Computed values

diamond cubic Si, substitutional Ni dopant, charge -2, spin 1, about C3v symmetry, nucleus: Si with 4 Si at 2.34 to 2.36 Å, 3.95 Å from the atom with the most spin, mean of 3 alike | hybrid DFT (HSE06) (remark: the isotropic part lacks core polarization) | ²⁹Si isotropic hf coupling (A$_{xx}$ + A$_{yy}$ + A$_{zz}$)/3: 5.43 MHz | A$_{dip}$(²⁹Si) (A∥ = A$_{iso}$ + 2A_dip): 0.23 MHz
two-atom system of uncharged Nb and Te in free space, lowest state found, repulsive part of V(R), classical collision of moving Te with stationary Nb, lab-frame projectile energy | scalar-relativistic r2SCAN (remark: not checked against measurements) | stopping cross section due to elastic nuclear collisions at 237 eV: 648 eV Å² | stopping cross section due to elastic nuclear collisions at 712 eV: 1210 eV Å² | stopping cross section due to elastic nuclear collisions at 2373 eV: 2200 eV Å² | stopping cross section due to elastic nuclear collisions at 7120 eV: 3560 eV Å²
amorphous Ta$_{2}$O$_{5}$ surface with an OH density of 4.7 nm⁻², reaction O-H* + Mo(NtBu)2(NMe2)2 → O-Mo(NtBu)2(NMe2)* + HNMe2 (Mo(NtBu)2(NMe2)2 = bis(tert-butylimido)bis(dimethylamido)molybdenum), 1.27 nm² periodic slab, gas held at 10 Pa | transition-state theory on ωB97M-V//r2SCAN+rVV10 (remark: not checked against measurements; a lower, reacted state exists; an upper limit; one patch of a glass that a learned potential made; the slab has a lower form) | Arrhenius activation energy for desorption of the gaseous product at 250 °C: 0.85 eV | common logarithm of k$_{des}$ in s⁻¹ for the volatile product at 250 °C: 10.2
hexagonal GaN, N-H pair (N$_{\mathrm{i}}$–H$_{\mathrm{i}}$), charge 0, C1 symmetry, local vibrational mode: the highest of 8, mainly a stretch of N-H | DFT (r2SCAN) | H→D isotope shift of the defect's harmonic vibrational frequency: -883.2 cm⁻¹ | H/D wavenumber ratio in the harmonic approximation on deuteration of the defect: 1.370 | change in harmonic vibrational frequency upon ¹⁵N labeling of one ¹⁴N located 1.02 Å from the H of the defect: -6.8 cm⁻¹
OH adsorbed on bare TiN(111), ending in Ti, coverage 1.08 per nm², intact | vdW-DF2 (remark: the same calculation in r2SCAN+rVV10 missed its lab check; at best metastable, as a reacted form is lower in r2SCAN+rVV10) | adsorption energy (negative if bound): -5.52 eV
reaction Ir(cod)Cp(g) + 5/4 CH3CH2OH(g) → Ir(s) + 13/8 cod(g) + 5/4 CH3CHO(g), cod: 1,5-cyclooctadiene | rev-vdW-DF2 (remark: this method missed its lab check, putting depositions too far uphill) | ZPE-uncorrected reaction energy (electronic energies only): 0.07 eV | Gibbs free energy of reaction at 200 °C and 1 bar partial pressure of each gas: -0.62 eV | Gibbs free energy of reaction at 300 °C and 1 bar partial pressure of each gas: -0.75 eV | Gibbs free energy of reaction at 400 °C and 1 bar partial pressure of each gas: -0.88 eV
interstitial O in amorphous Ga-Zn oxide (Ga:Zn = 5:1), charge -2, as an oxide ion, with O bonded to Ga at 1.85 Å, Ga at 1.89 Å, Ga at 1.94 Å | DFT (r2SCAN) (remark: a learned potential made the glass) | highest harmonic wavenumber of the defect with the host atoms frozen: 699 cm⁻¹ | AIM charge q(O) of that atom: -1.34 e
first intermediate in the aqueous cleavage of the Si-N bond of Si(NHSiH3)2(NH2)-NH2 (a cluster model of silicon nitride) by water (helped by H2PO4⁻), 3 further explicit waters, etchant at 1 mol/L, associative path; at this point: adduct | ωB97M-V/SMD//B3LYP-D4 | Si-N WBO (bond to leaving group): 0.38 | q$_{IAO}$(central Si): 1.71 e | q$_{IAO}$(leaving N): -0.76 e | Wiberg bond order (WBO) of the new silicon–oxygen bond: 0.52
β-Ga$_{2}$O$_{3}$, N-C pair (N$_{\mathrm{O}}$–C$_{\mathrm{O}}$), net charge +1, at the O lattice position having 3 Ga atoms 1.84 to 1.94 Å away | DFT (r2SCAN) (remark: such values missed their lab check, which had only other elements) | initial-state Ga 2p BE shift vs. pristine bulk (one atom at 2.3 Å from the defect center, lower-valued of 2 distinct environments there): 0.21 eV | Ga 2p BE(defective) − BE(pristine), initial state only, single atom, higher-valued of 2 kinds of site at 2.3 Å from the defect centre: 0.38 eV | initial-state Ga 2p BE shift vs. pristine bulk (one atom at 2.4 Å from the defect center, lower-valued of 2 distinct environments there): 0.23 eV | Ga 2p BE(defective) − BE(pristine), initial state only, single atom, higher-valued of 2 kinds of site at 2.4 Å from the defect centre: 0.46 eV | Ga 2p binding-energy shift from the defect-free crystal in the initial-state approximation (average of 2 atoms 3.1 Å from the defect center): 0.28 eV | Ga 2p binding-energy shift from the defect-free crystal in the initial-state approximation (average of 2 atoms 3.5 Å from the defect center): 0.85 eV
initially bare Ge(100), with buckled dimers (p(2×2)), after adsorbing 4.7 H per nm², 1.28 nm² cell | r2SCAN+rVV10 (remark: this method missed its lab check on level shifts) | highest occupied energy level of the slab with respect to vacuum: -4.94 eV | vacuum-aligned CBM energy of the slab: -4.09 eV
Cu [Fm-3m, cubic], (223) surface, unreconstructed (111) vicinal | LDA on rescaled PBEsol geometries (remark: not checked against measurements) | workfunction: 5.0 eV; vs experiment: Cu (Fm-3m): work function = 4.4 eV (clean surface)
gas-phase reaction Ge(OiPr)4 + H2O → Ge(OH)(OiPr)3 + iPrOH | PBE0-D3(BJ) (remark: not checked against measurements) | enthalpy change of the reaction at 298 K: 6.3 kJ/mol | reaction entropy ΔS$_{r}$ (298 K, 1 bar): 51 J/(mol K)